First-principles data

With EAM (force field), we obtain for Ti5MoCo4 (space group No. 123) a bulk modulus K of 134 GPa.

Calculations on NaPbSeI (space group No. 160) with PBEsol yield a bulk modulus K of 28 GPa.

Calculations on ScGa2AlN4 (space group No. 65) with PET-MAD-S 1.6 (machine-learned potential) yield a bulk modulus K of 244 GPa.

Calculations on AgGa2Al5 (space group No. 69) with PET-MAD-S 1.6 (machine-learned potential) yield a bulk modulus K of 85 GPa.

Calculations on Zn2SnSiSb4 (space group No. 82) with PET-MAD-S 1.6 (machine-learned potential) yield a bulk modulus K of 49 GPa.

With HSE06, we obtain for Ba4Bi3SbO10 (space group No. 1) a bulk modulus K of 42 GPa.

Calculations on GaAl3As4 (space group No. 6) with PBEsol yield a bulk modulus K of 72 GPa.

Calculations on Na2CaCl4 (space group No. 12) with PBEsol yield a bulk modulus K of 20 GPa.

With EAM (force field), we obtain for WMoNiAl (space group F-43m) a bulk modulus K of 144 GPa.

Calculations on BAl3SbAs3 (space group P3m1) with PBEsol yield a bulk modulus K of 71 GPa.

Calculations on Zr6Zn2AlIn3 (space group I4mm) with PBEsol yield a bulk modulus K of 107 GPa.

With PET-MAD-S 1.6 (machine-learned potential), we obtain for Ru7Ir (space group No. 35) a bulk modulus K of 265 GPa.